When N_O point defect close to the interface of amorphous SiO2 on amorphous InGaZnO4 (z = 0.8 Å into a-InGaZnO4 (z = 0 at interface 1), bonding neighbors: 1 Ga, 1 In, 1 Si) is calculated with HSE (remark: one site in one model; the glass itself may hold the carrier; includes a wider rearrangement of the stack; not converged with the cell's size; an unsure charge correction; this method missed its lab check; includes rebonding), the offset ΔQ of the potential energy minima in the configuration coordinate diagram, +5/-1 is 46.2 amu^½ Å. When Zr(cyclo[C(CH2)CHCHCHCH])(CH3O)(MeCp)(CH3) adsorbed on Si-terminated ZrSi2(021) (axes c < a < b) is calculated with rev-vdW-DF2 (remark: this method missed its lab check), the ΔE_form (ref. Zr(s), CH4(g), H2O(g), H2(g)) is 10.25 eV. When F on O's site in amorphous In-Ga-Zn oxide (In:Ga:Zn = 1:1:2) is calculated with HISS (remark: a learned potential made the glass; not checked against measurements; a lower hop is often missed; one hop doesn't show how mobile it is; the sites that gave a value needn't be typical), the spread (standard deviation) across sites of the lowest one-hop diffusion barrier of F, charge +1 is 0.46 eV. We ran PBEsol ΔSCF on r2SCAN+rVV10 geometries on an F atom (bonded to Mo, and to 2 Zn of the surface) of intact adsorbed MoF6 on fluorinated hexagonal (wurtzite) ZnO(10-10) with a surface F density of 11.9 nm⁻² (adsorbed at an areal density of 0.75/nm²) (remark: its lab check passed, but had no case like this; the surface is metastable, as it has a lower form; partly dissociated, with a bond stretched by over 18%; at best metastable, as a reacted form is lower; a bond of the surface opens) and found that its BE(F 1s) relative to E_vac of the surface prior to adsorption (single-line experimental calibration) is 691.99 eV. We ran r²SCAN on a Zn atom (bonded to 5 O; to 4 O without the defect; 2.64 Å from the defect) at interstitial H (charge -1; as a hydroxyl; nearest metals Zn at 2.5 Å, Zn at 2.6 Å, Zn at 2.6 Å, Zn at 2.7 Å and In at 2.7 Å) in amorphous In-Zn oxide (In:Zn = 1:5) (remark: such values missed their lab check; a learned potential made the glass; it may ionize in a larger cell; metals trap two of the electrons, and in HSE06 such forms are almost never as stable as charge +1; includes a lasting rearrangement of the glass) and found that its ⁶⁷Zn quadrupolar coupling constant C_Q is 14.1 MHz and its electric-field-gradient (EFG) asymmetry η is 0.69. When Ru substituting for Cd in zinc-blende CdTe (spin state with total moment 0 μB for defect charge +2 and 1 μB for defect charge +1) is calculated with HISS (remark: such values missed their lab check), the relaxation energy in charge state +2, from the equilibrium geometry of charge state +1 is 0.34 eV, the Huang-Rhys parameter for charge state +2, from the relaxed geometry of charge state +1 is 35, the effective phonon energy at charge +2, +2/+1 configuration coordinate is 9 meV, the relaxation energy in charge state +1, from the equilibrium geometry of charge state +2 is 0.36 eV, the Huang-Rhys parameter for charge state +1, from the relaxed geometry of charge state +2 is 35 and the effective phonon energy at charge +1, +2/+1 configuration coordinate is 10 meV. We ran r2SCAN+rVV10 on a single H atom adsorbed on Ir(100) and found that its minimum adatom–Ir distance in the ground-state adsorption geometry is 1.79 Å, its h_ad at the global-minimum site (zero at the clean surface's outermost atom) is 1.19 Å, its Bader charge q in the most favorable site is -0.15 e and its magnitude of the adatom's Hirshfeld magnetic moment (spin only) at the lowest-energy site is 0.00 μ_B. When the reaction Ti(NMe2)4 → Ti(NMe2)3* + NMe2* (dissociative adsorption) on bare InP(110) (1.47 nm² cell) is calculated with HSE06-D3(BJ)//r2SCAN+rVV10 (remark: r2SCAN+rVV10 missed its lab check on barriers; a higher saddle may lie on the way; the saddle covers only a later part of the step; the saddle may be that of another motion), the surface reaction barrier from the adsorbed reactant, E_act is 0.49 eV, the saddle-point energy relative to the separated reactants is -1.26 eV and the overall reaction barrier, maximum energy rise from any state to a subsequent state is 0.49 eV. When the reaction SiH3N(CH3)2* → SiH2N(CH3)2* + H* on Ni-terminated δ-Ni2Si(100) (axes b < a < c) precovered with 5.7 Cl per nm² (supercell area of 1.05 nm²) is calculated with harmonic transition-state theory on optB88-vdW//rev-vdW-DF2 (remark: the same calculation in rev-vdW-DF2 missed its lab check on clean surfaces' barriers; the layer rearranges into a higher form than its reference, and a lower one may exist; may be too fast, as any rise to the separated fragments isn't counted), the log10 of the reactive uptake coefficient at 300 °C, excluding site blocking by the layer is 0.0. When the reaction 5 Al(CH3CH(CH2)CH3)3(g) + Ni(tmeda)Cl2(g) → NiAl3(s) + 2 AlCl(g) + 11 CH3C(CH2)CH3(g) + 6 CH3CCH(g) + C2H2(g) + 2 HCN(g) + 35/2 H2(g) (tmeda: tetramethylethylenediamine) is calculated with optB88-vdW//rev-vdW-DF2 (remark: this method missed its lab check, putting depositions too far uphill), the ΔE_rxn (electronic) is 31.10 eV, the reaction Gibbs energy at 200 °C with all gaseous species at partial pressures of 1 bar is 2.59 eV, the reaction Gibbs energy at 300 °C with all gaseous species at partial pressures of 1 bar is -2.31 eV and the reaction Gibbs energy at 400 °C with all gaseous species at partial pressures of 1 bar is -7.24 eV. When an interstitial Ru atom in α-Al2O3 (R-3c) (charge +3, spin 1/2, about C1 symmetry, nucleus: Al with 6 O at 1.80 to 2.12 Å, 3.49 Å from the atom with the most spin) is calculated with HSE (remark: the isotropic part lacks core polarization), the ²⁷Al Fermi contact coupling A_iso is 7.20 MHz and the ²⁷Al anisotropic hyperfine constant b (A∥ = a + 2b) is 1.01 MHz. When the etch step (*O)3SiF + COF2(g) → (*O)2SiF2 + *OCOF (COF2 breaking the Si-O back bond) on a-SiO2 with 4.1 F atoms/nm² (1.45 nm² slab cell, reaction at the Si with starting bonds of 1.56 Å to F and 1.61, 1.62 and 1.64 Å to O, of which the 1.64 Å one is cleaved) is calculated with r2SCAN+rVV10 (remark: one edge is a state of the slab's back; one patch of a glass that a learned potential made; one site of one small amorphous model; the surface is metastable, as it has a lower form), the E_HOMO − E_vac of the slab before reaction is -8.84 eV and the vacuum-referenced lowest unoccupied eigenvalue of the slab prior to the step is -2.35 eV. We ran r2SCAN+rVV10 on the band of the W-F stretch of F bonded to W (one mode per cell) at the reacting site before the step WF5* → WF4* + F* (earlier: WF6 dissociates at its bond to F) on clean Mo(110) (1.1 nm² surface cell) (remark: not checked against measurements) and found that its out-of-plane IR intensity per cell is 110 km/mol. When the reaction Si4H10(g) → Si2H5* + Si2H5* (dissociative adsorption) at neighbouring atoms of two dimers in one row (bare Si and bare Si) on otherwise hydrogen-covered silicon (001)-(2×1) surface (2.36 nm² supercell) is calculated with r2SCAN+rVV10 (remark: not checked against measurements), the precursor-state adsorption energy before reaction (negative = bound) is -0.66 eV and the E(product) − E(separated reactants) is -2.77 eV. When Al(C2H5)3(ads) on (Al,Sc)-terminated Al3Sc(111) with I preadsorbed at 5.2 nm⁻² (supercell area of 1.16 nm²) is calculated with RPBE//rev-vdW-DF2 (remark: the same calculation in rev-vdW-DF2 missed its lab check on clean surfaces), the adsorption energy E_ads (negative = bound) is 0.41 eV. We ran r2SCAN-D4//ωB97X-D3(BJ) on the gas-phase addition Mo((CH3)3CN)2(N(CH3)2)2 + HCl → Mo((CH3)3CNH)((CH3)3CN)(N(CH3)2)2Cl (remark: not checked against measurements) and found that its ΔH‡(298 K) relative to separated reactants on the singlet surface is -51.9 kJ mol⁻¹. We ran ωB97M-V/SMD//B3LYP-D4 with no outer waters on [Bi(HSO4)(H2O)7]2+ (solvent: water) (dodecahedral, singlet, ligand bound by 1 sulfuryl O, protonated at sulfuryl O; ligand, in any protonation state: sulfate) and found that its Wiberg bond index between Bi and the ligand's sulphuryl O is 0.25, its minimum bismuth–water Wiberg bond index is 0.17 and its highest Wiberg bond index (WBI) between Bi and a coordinated water molecule is 0.27. When the complex formed by Nb substituting for Hf and Sc substituting for Hf in baddeleyite-type HfO2 (charge +1, spin 1/2, about C1 symmetry, nucleus: O with 3 Hf at 2.05 to 2.20 Å, 2.61 Å from the atom with the most spin) is calculated with r2SCAN on HSE06 geometries, the C_Q(¹⁷O) is -2.08 MHz and the atomic spin population (Voronoi partitioning) is 0.101 electrons. When Sb diffusion via vacancies in Al3Ni2 (P-3m1) (at an Al lattice site with a paired Al vacancy, rich limits bounded by the pure elements or by spontaneously forming vacancies, no competing compounds included) is calculated with RPBE on r2SCAN geometries (remark: the same calculation in r2SCAN missed its lab check; an upper bound; diffusion in real samples may be far faster), the Q with thermal equilibrium vacancies (Ni-rich limit) is 2.35 eV and the Q with thermal equilibrium vacancies (Al-rich limit) is 3.34 eV. We ran RPBE//rev-vdW-DF2 on atomic iodine on Ru(0001) at a preadsorbed ethylbenzene coverage of 1.3 nm⁻² (1.59 nm² cell, PhEt: ethylbenzene) (remark: the same calculation in rev-vdW-DF2 missed its lab check on clean surfaces; the clean surface's cell may differ in width) and found that its change in E_ads with respect to the pristine surface (positive = less strongly bound) is 0.18 eV. When SiH4 adsorbed on a silicon-terminated NiSi2(111) slab precovered with 15.6 nickel atoms per nm² (supercell area of 1.15 nm²) is calculated with r2SCAN+rVV10//rev-vdW-DF2 (remark: the same calculation in rev-vdW-DF2 missed its lab check on clean surfaces), the adsorption energy E_ads (negative = bound) is -2.01 eV. We ran GGA-PBEsol on a single Si atom adsorbed on Os(0001) (remark: not checked against measurements) and found that its ΔE_ads from the free atom (negative = exothermic) is -6.036 eV. We ran r²SCAN on a Ga atom (bonded to 5 O; 3.46 Å from the defect) at an O vacancy holding two H (charge +2; as one H on metal and a hydroxyl; the missing O was bonded to 2 In and 1 Ga; nearest metals Ga at 1.9 Å, In at 2.3 Å, In at 2.4 Å, In at 3.4 Å and Ga at 3.5 Å) in amorphous InGaO_x (In/Ga = 1/2) (remark: such values missed their lab check; a learned potential made the glass; includes a lasting rearrangement of the glass) and found that its ⁷¹Ga quadrupolar coupling constant C_Q is 14.7 MHz and its electric-field-gradient (EFG) asymmetry η is 0.44. When La,P-codoped polar orthorhombic HfO2 (Pca2₁) with 6.25% La and 6.25% P on the cation sites (fully relaxed (zero stress), one Hf28La2P2O64 SQS realization, single ferroelectric domain, Voigt axes 1 ∥ long lattice vector and 3 ∥ P counted from fluorite) is calculated with r2SCAN+rVV10 (remark: not checked against measurements; the polar phase is strongly distorted), the elastic stiffness C11 is 265 GPa, the elastic stiffness C22 is 322 GPa, the elastic stiffness C33 is 340 GPa, the elastic stiffness C23 is 123 GPa, the elastic stiffness C13 is 115 GPa and the elastic stiffness C12 is 120 GPa.